Formula; Space group; Case; Functional; Remark; Result; lab value
Hf2ZrC3; P-3m1; -; DFT (PBEsol); -; electronic DOS in a window of about ±0.2 eV centered on the Fermi energy 0.144 states/eV per atom; -
TiVC2; P4/mmm; (110) surface, 12.6 Å film; DFT (PBE); -; electronic DOS in a window of about ±0.2 eV centered on the Fermi energy 0.360 states/eV per atom; -
Hf2Zr3C2N3; Immm; -; DFT (PBEsol); -; electronic DOS in a window of about ±0.2 eV centered on the Fermi energy 0.250 states/eV per atom; -
(11-20) VSiC2 surface; R3m; 9.2 Å thick film; DFT-LDA; -; electronic DOS in a window of about ±0.2 eV centered on the Fermi energy 0.463 states/eV per atom; -
Hf2SSe2Te; Pm; 2D sheet, 1 ML; rev-vdW-DF2; doubtful; electronic DOS in a window of about ±0.2 eV centered on the Fermi energy 0.090 states/eV per atom; -
(11-20) HfZr surface; P-6m2; 6.4 Å thick film; DFT (PBE); doubtful; electronic DOS in a window of about ±0.2 eV centered on the Fermi energy 1.113 states/eV per atom; -
TaNb3; Fm-3m; -; WC; -; "electronic DOS in a window of about ±0.2 eV centered on the Fermi energy 1.463 states/eV per atom; ⟨vF⟩ 5.344 10⁵ m/s"; -
(001) rocksalt ScSb surface; -; 8.8 Å thick film; DFT (PBE); -; electronic DOS in a window of about ±0.2 eV centered on the Fermi energy 0.185 states/eV per atom; -
(0001) rhombohedral Sb surface; -; 11.0 Å thick film; PBEsol+SOC; doubtful: the k-mesh, or the interpolation on it, may be too coarse; electronic DOS in a window of about ±0.2 eV centered on the Fermi energy 0.089 states/eV per atom; -
(100) PtCuAl4 surface; I422; 12.3 Å thick film; r2SCAN meta-GGA; -; electronic DOS in a window of about ±0.2 eV centered on the Fermi energy 0.388 states/eV per atom; -
Sn; Fm-3m; -; DFT (PBE); -; "electronic DOS in a window of about ±0.2 eV centered on the Fermi energy 0.547 states/eV per atom; ⟨vF⟩ 14.55 10⁵ m/s"; -
VPBr; P3m1; 2D sheet, layer count 2; PBE+D3(BJ); -; "electronic DOS in a window of about ±0.2 eV centered on the Fermi energy 0.795 states/eV per atom; degree of spin polarisation around EF 99.57 %; largest on-site spin moment 0.965 μB"; -
(10-10) ScNbInC surface; P6_3mc; 14.1 Å thick film; DFT (PBE); -; electronic DOS in a window of about ±0.2 eV centered on the Fermi energy 0.595 states/eV per atom; -
MnSb; P6_3/mmc; -; r2SCAN meta-GGA; -; "electronic DOS in a window of about ±0.2 eV centered on the Fermi energy 0.427 states/eV per atom; ⟨vF⟩ 5.858 10⁵ m/s; degree of spin polarisation around EF 12.15 %; largest on-site spin moment 3.464 μB"; ordered moment 3.3 μB (NiAs type, powder, for Mn, 293 K, magnetic form factor extrapolated to zero scattering vector, neutron diffraction)
SbGaSe2Te; R3m; -; PBE+D3(BJ); -; electronic DOS in a window of about ±0.2 eV centered on the Fermi energy 0.157 states/eV per atom; -
(10-10) RbC8 surface; P6/mmm; 17.1 Å thick film; DFT-LDA; -; electronic DOS in a window of about ±0.2 eV centered on the Fermi energy 0.426 states/eV per atom; -
(001) BeHg2Zn surface; P2_1; 12.6 Å thick film; DFT (PBEsol); -; electronic DOS in a window of about ±0.2 eV centered on the Fermi energy 0.325 states/eV per atom; -
(100) Cu2TlSe2 surface; I4/mmm; 7.6 Å thick film; DFT (PBE); -; electronic DOS in a window of about ±0.2 eV centered on the Fermi energy 0.534 states/eV per atom; -
Au; Fm-3m; (110) surface, 4.3 Å film; PBEsol+D3(BJ); -; electronic DOS in a window of about ±0.2 eV centered on the Fermi energy 0.330 states/eV per atom; -
Ag2CuSn; Pm; -; r2SCAN meta-GGA; -; electronic DOS in a window of about ±0.2 eV centered on the Fermi energy 0.257 states/eV per atom; -
(0001) Ti3N2 surface; R-3c; 9.5 Å thick film; WC; -; electronic DOS in a window of about ±0.2 eV centered on the Fermi energy 0.861 states/eV per atom; -
FePTe3; C2/m; -; rev-vdW-DF2; doubtful: the average over energy may be far from the value at the Fermi level itself, and can even change the other way; electronic DOS in a window of about ±0.2 eV centered on the Fermi energy 0.505 states/eV per atom; -
(11-20) delta-WN surface; -; 10.0 Å thick film; DFT (PBEsol); -; electronic DOS in a window of about ±0.2 eV centered on the Fermi energy 0.471 states/eV per atom; -
ScBC; -; (11-20) film, about 7 Å thick; DFT (PBEsol); -; electronic DOS in a window of about ±0.2 eV centered on the Fermi energy 0.438 states/eV per atom; -